{"formula": "Zr3Si3N8", "sg": "R3", "case": "neutral N interstitial, 28-atom cell", "xc": "DFT (r2SCAN)", "largest shift of a host atom [Å]": 0.277}
{"formula": "A7 antimony", "case": "neutral interstitial C, supercell size: 32 atoms", "xc": "DFT-PBE", "largest shift of a host atom [Å]": 0.677}
{"formula": "In5Al3P2Sb6", "sg": "Pm", "case": "neutral F interstitial, 32-atom cell", "xc": "DFT-PBEsol", "largest shift of a host atom [Å]": 0.197}
{"formula": "GaInSb2", "sg": "P3m1", "case": "neutral interstitial H, supercell size: 36 atoms", "xc": "DFT-PBEsol", "largest shift of a host atom [Å]": 0.544}
{"formula": "C5MoSi4", "sg": "P3m1", "case": "neutral interstitial Si, supercell size: 40 atoms", "xc": "DFT-PBEsol", "largest shift of a host atom [Å]": 0.381}
{"formula": "Cu2ZnSnS2Se2", "sg": "Fmm2", "case": "neutral S interstitial, 32-atom cell", "xc": "DFT-PBEsol", "largest shift of a host atom [Å]": 1.104}
{"formula": "Li2NbSbO6", "sg": "R3", "case": "neutral Li interstitial, 40-atom cell", "xc": "DFT-PBE", "largest shift of a host atom [Å]": 0.483}
{"formula": "SSe3W2", "sg": "P3m1", "case": "neutral interstitial Li, supercell size: 24 atoms", "xc": "PBE+D3(BJ)", "largest shift of a host atom [Å]": 0.973}
{"formula": "LiZnPS4", "sg": "I-4", "case": "neutral Li interstitial, 35-atom cell", "xc": "DFT-PBEsol", "largest shift of a host atom [Å]": 0.114}
{"formula": "MnFe2Al", "sg": "I4/mmm", "case": "neutral O interstitial, 32-atom cell", "xc": "DFT-PBEsol", "largest shift of a host atom [Å]": 0.330}
{"formula": "CdHg2SeTe2", "sg": "P3m1", "case": "neutral interstitial Hg, supercell size: 24 atoms", "xc": "DFT-PBEsol", "largest shift of a host atom [Å]": 0.345}
{"formula": "WVN2", "sg": "P63/mmc", "case": "neutral B interstitial, 32-atom cell", "xc": "DFT-PBE", "largest shift of a host atom [Å]": 0.119}
{"formula": "Be5Pd", "sg": "Cm", "case": "neutral interstitial C, 36-atom supercell at -0.5% (110) epitaxial strain", "xc": "DFT-PBE", "largest shift of a host atom [Å]": 0.527}
{"formula": "Al2NbO12Pb4Ta", "sg": "I4/mmm", "case": "neutral interstitial Al, supercell size: 40 atoms", "xc": "DFT-PBE", "largest shift of a host atom [Å]": 0.647}
{"formula": "demicheleite-(Cl) (bismuth sulfide chloride)", "case": "neutral interstitial Bi, supercell size: 24 atoms", "xc": "PBE+D3(BJ)", "largest shift of a host atom [Å]": 1.377}
{"formula": "AlAsIn4P4", "sg": "Cm", "case": "neutral interstitial Li, supercell size: 30 atoms", "xc": "DFT (r2SCAN)", "largest shift of a host atom [Å]": 0.096}
{"formula": "AsIn3P2", "sg": "P-3m1", "case": "neutral interstitial P, supercell size: 24 atoms", "xc": "DFT-PBEsol", "largest shift of a host atom [Å]": 0.636}
{"formula": "nickel monosilicide", "sg": "Pmmn", "case": "neutral interstitial C, supercell size: 32 atoms", "xc": "DFT-PBEsol", "largest shift of a host atom [Å]": 0.563}
{"formula": "Ge5Si3", "sg": "P-43m", "case": "neutral interstitial Si, supercell size: 32 atoms", "xc": "DFT (r2SCAN)", "largest shift of a host atom [Å]": 0.094}
{"formula": "GaN8Sc4Y3", "sg": "Pmmm", "case": "neutral interstitial Ga, supercell size: 32 atoms", "xc": "DFT-PBEsol", "largest shift of a host atom [Å]": 1.033}
{"formula": "CdPtY", "sg": "I4mm", "case": "neutral interstitial C, supercell size: 27 atoms", "xc": "DFT-PBEsol", "largest shift of a host atom [Å]": 0.338}
{"formula": "cadmium gallate spinel", "case": "neutral interstitial H, supercell size: 28 atoms", "xc": "DFT (r2SCAN)", "largest shift of a host atom [Å]": 0.427}
{"formula": "BiMg3Sb", "sg": "P3m1", "case": "neutral interstitial O, 45-atom supercell at -0.8% (0001) epitaxial strain", "xc": "DFT-PBEsol", "largest shift of a host atom [Å]": 0.838}
{"formula": "Al2In2N5Y", "sg": "R3m", "case": "neutral interstitial N, supercell size: 40 atoms", "xc": "DFT (LDA)", "largest shift of a host atom [Å]": 0.654}